Calculated properties

r²SCAN+U+rVV10 gives monoclinic MnCuKBr$_{5}$ in C2/c, #15 an average volume per atom of 29.0 Å³/atom. r²SCAN gives tetragonal AgNiMg$_{2}$ in P4/mmm, #123 an imaginary dielectric function ε$_{2}$ (interband only) at 0.5 eV of 51, an imaginary dielectric function ε$_{2}$ (interband only) at 0.75 eV of 21, an imaginary dielectric function ε$_{2}$ (interband only) at 1 eV of 11, an imaginary dielectric function ε$_{2}$ (interband only) at 1.25 eV of 12, an imaginary dielectric function ε$_{2}$ (interband only) at 1.5 eV of 15 and an imaginary dielectric function ε$_{2}$ (interband only) at 2 eV of 21. r²SCAN gives tetragonal GaIrFe$_{4}$ in P4/mmm, #123 an unscreened Drude ħω_p of 4.81 eV, a lowest of the three principal unscreened plasma energies of 4.24 eV, a lowest-energy plasmon of 15.99 eV, a negative of the ratio of the real to the imaginary part of the permittivity at 633 nm of 0.05, a solar energy absorption of an opaque layer of 39 % and a visible light transmission (VLT) through a 10 nm film of 21 %. r²SCAN+U shifted to the HSE06 gap gives monoclinic NiLiF$_{4}$ in C2/m, #12 a n(0) of 1.66, a high-frequency dielectric constant of 2.77, a real part of the complex refractive index at 589 nm of 1.71, an optical anisotropy Δn in the long-wavelength limit of 0.264, a birefringence (λ = 589 nm) of 0.300 and an Abbe number V$_{d}$ of 21. r²SCAN+rVV10 predicts that rhombohedral Pd$_{2}$Te$_{3}$ in R$\bar{3}$c, #167 has a closest Pd–Te contact distance of 2.70 angstrom. r²SCAN+rVV10 predicts that orthorhombic Mn$_{2}$La$_{2}$Se$_{5}$ in Ima2, #46 has a spacing between the uppermost valence band and the next one of like spin of 0.00 eV. r²SCAN predicts that LaCoSi3 in I4mm has a ⟨ε$_{2}$^inter⟩ (800–2500 nm) of 30. r²SCAN gives monoclinic Li$_{6}$YB$_{3}$O$_{9}$ in P2$_{1}$/c, #14 an occupation n_4d per Y atom of 1.1, an occupied Y 4d band center relative to the valence band maximum of -3.04 eV, an occupation n_2p per B atom of 1.1, an occupied B 2p band center relative to the valence band maximum of -4.20 eV, an occupation n_2p per O atom of 5.1 and an occupied O 2p band center relative to the valence band maximum of -2.51 eV. r²SCAN+rVV10 gives monoclinic CdSbAt in P2$_{1}$/m, #11 a hole effective mass along a of 0.24 m_e, a m*$_{h}$,b of 2.5 m_e and a hole effective mass perpendicular to the ab plane of 5.2 m_e. r²SCAN+rVV10 gives orthorhombic GaCuLa$_{2}$Se$_{5}$ in Cmc2$_{1}$, #36 a splitting of the top two valence bands of 0.00 eV. r²SCAN predicts that tetragonal Rh$_{4}$La$_{2}$Ge$_{3}$As in P$\bar{4}$m2, #115 has an imaginary dielectric function ε$_{2}$ (interband only) at 3 eV of 10 and an imaginary dielectric function ε$_{2}$ (interband only) at 5 eV of 8.5. r²SCAN gives monoclinic Mo$_{3}$Bi$_{2}$O$_{12}$ in P2$_{1}$/c, #14 an occupation n_6s per Bi atom of 1.8, an occupied Bi 6s band center relative to the valence band maximum of -7.84 eV, an occupation n_6p per Bi atom of 1.2, an occupied Bi 6p band center relative to the valence band maximum of -3.90 eV, an occupation n_4d per Mo atom of 3.4 and an occupied Mo 4d band center relative to the valence band maximum of -4.22 eV. r²SCAN gives tetragonal AgNi$_{9}$Fe$_{2}$ in P4/mmm, #123 a J$_{s}$ of 1.07 T and a spin polarization P at the Fermi energy of -55 %. r²SCAN predicts that tetragonal CuNi$_{6}$Ti in P4/mmm, #123 has a Ti local moment of -0.18 Bohr magnetons and a Cu local moment of 0.04 Bohr magnetons. r²SCAN gives HfCu2 in P6/mmm a plasma energy of 4.56 eV, a v$_{F}$,rms of 5.38 ×10⁵ m/s, an electrical resistivity times electron MFP of 13.4 ×10⁻¹⁶ Ω m², an ω$_{p}$,min of 4.39 eV, a maximum plasma frequency of 4.89 eV and a ρλ along the most favorable axis of 11.7 ×10⁻¹⁶ Ω m². r²SCAN+rVV10 predicts that triclinic C$_{15}$H$_{8}$ClNO$_{2}$ in P$\bar{1}$, #2 has an E above hull of 280 meV/atom, a cohesive energy per atom of 5.53 eV per atom and a density of 1.65 g cm⁻³.